| Crystal | Symmetry | System | Method | Remark | Result |
|---|---|---|---|---|---|
| unsupported 6-cation-layer HfO2 (110) slab cleaved from the tetragonal P42/nmc phase | - | indices for (a, b, c) = (3.6, 3.6, 5.2) Å, 1 HCl(ads) per 26 Å² on each side | PBEsol on r2SCAN+rVV10 geometries | not checked against measurements; the film left that phase as it relaxed, and what it became depends on the search | slab energy in excess of the bulk crystal and free HCl at 0 K, divided by the total area of both surfaces 0.126 J/m²; relative energy (references: bulk monoclinic P21/c and free HCl, 0 K) 168.8 meV per cation |
| monoclinic zirconium oxide | P2_1/c | calcium incorporated on the zirconium sublattice, μ_tot(q = 0) = 0 μB, μ_tot(q = -1) = 1 μB | HSE | one charge is never the lowest (negative U); such values missed their lab check | energy released on relaxing charge state -1 from the equilibrium geometry of charge state 0 to its own 3.76 eV |
| asymmetric 85° GB in hcp Ru with (1 -1 0 1) of one grain parallel to (-5 6 -1 -7) of the other | - | - | RPBE | not checked against measurements | grain boundary energy 1.7 J/m² |
| magnesium monoxide | - | carbon incorporated on the oxygen sublattice, charge q = 0, 2S = 2, n_def = 1×10²⁰ cm⁻³ | r2SCAN + T-matrix and Boltzmann transport | this method missed its lab check; leaves out scattering by the defect's spin or reorientation; the change in the bonds probably reaches beyond the atoms calculated | average inverse relaxation time for phonon-defect scattering at 2 THz 0.40 ns⁻¹; average inverse relaxation time for phonon-defect scattering at 3 THz 2.3 ns⁻¹; average inverse relaxation time for phonon-defect scattering at 4 THz 8.1 ns⁻¹; average inverse relaxation time for phonon-defect scattering at 6 THz 45 ns⁻¹; average inverse relaxation time for phonon-defect scattering at 8 THz 74 ns⁻¹; average inverse relaxation time for phonon-defect scattering at 12 THz 110 ns⁻¹ |